Crystal	Space group	Method	Remark	Energy of mixing from Li3H3I2ClBr3 and Na3H3I2ClBr3 in the Cm structure [meV/atom]
Na$_2$LiH$_3$I$_2$ClBr$_3$	P1, no. 1	DFT (PBEsol)	doubtful: the cell and its end members may not have kept one structure	-0.015